| crystal | space group | case | method | remark | result |
|---|---|---|---|---|---|
| RaPtSi | P-6m2 | (0001) face | r2SCAN | - | surface energy per unit area 0.81 J/m2 |
| cesium tungstate | Pnma | - | r2SCAN | - | formation energy from the elements -2.38 eV per atom |
| Ca3Cu2Si2 | R-3m | (0001) surface | r2SCAN | - | surface energy per unit area 0.35 J/m2 |
| Ba2Zn | I4/mmm | - | r2SCAN | - | ρ 4.30 g/cc; energy above the convex hull of competing phases -16 meV/atom; cohesive energy of the solid 2.00 eV per atom; density of states at the Fermi energy 1.10 per eV per atom |
| Th2Ga | I4/mcm | - | PBE | - | formation energy from the elements -0.37 eV per atom |
| potassium germanium iodide | R3c | - | r2SCAN+rVV10 | - | net spin moment 0.00 μB/atom |
| Nd2AlO3N | I4mm | - | a learned potential, on slabs that it relaxed and DFT didn't | - | mean surface energy γ of the equilibrium morphology (slabs relaxed by ML force field, not by DFT) 1.75 J/m2; percentage area of the dominant form in the equilibrium habit, from slabs optimised with a machine-learned interatomic potential and not DFT 30 %; flatness of the Wulff construction from slabs optimized with a machine-learned interatomic potential and not with DFT 1; elongation of the Wulff construction from slabs optimized with a machine learning interatomic potential but not with DFT 1.11; sphericity of the equilibrium crystal shape from slabs relaxed with a machine-learning potential rather than DFT 0.96 |
| YSbI | C2/m | - | r2SCAN+rVV10 | - | net spin moment 0.00 μB/atom |
| LiMgRhSn | F-43m | - | r2SCAN | - | formation energy from the elements -0.55 eV per atom |
| L21 Ru2VGe | - | - | r2SCAN | the magnetic order is undecided | maximum atomic magnetic moment μ_max 1.04 μB; μ_0M_s 0.22 T; absolute DOS spin polarization at E_F 98 %; magnetic energy difference ΔE = E_other − E_FM (lowest-energy other order) 4 meV per magnetic atom |
| AcB2P2O2N5 | Pmn21 | - | r2SCAN | - | rigidity modulus 126 GPa; modulus of elasticity in tension 299 GPa |
| MOS stack (gate TiN, dielectric 1.9 nm HfO2, IL 0.7 nm SiO2) with 2 Al and 2 Ga at the contact plane and 2 N at the O plane | - | - | r2SCAN | - | threshold voltage -0.948 V; channel carrier density n_s 27.3 10¹²/cm²; EWF 3.26 eV |